Calculated properties

compound, case, theory, remark, electric quadrupole coupling constant C_Q of the O-17 nucleus [MHz]
low-density amorphous InGaZnO4 (5.53 g/cm³), "O atom (bonded to 2 In and 1 Zn; 3.86 Å from the defect) at an O vacancy holding two H (charge 0; as two H on metals; the missing O was bonded to 4 In; nearest metals In at 2.1 Å, In at 2.3 Å, In at 2.3 Å, In at 2.5 Å and Zn at 3.5 Å)", HSE06 on r2SCAN geometries, such values missed their lab check; a learned potential made the glass; the structure isn't a minimum in HSE06, 5.45